compound & symmetry & case & method & remark & classical capture barrier from the configuration-coordinate curves (hole capture at charge +1) [eV] & Marcus capture barrier (hole capture at charge +1) [eV] \\
\hline
monoclinic HfO$_2$ & P2$_1$/c, no. 14 & strontium replacing hafnium, net magnetization 2 μB (q = +2), 1 μB (q = +1), metastable geometry for q = +1 & HISS & the host also self-traps holes; such barriers missed their lab check, and real ones can be far lower & 0.04 & 0.04 \\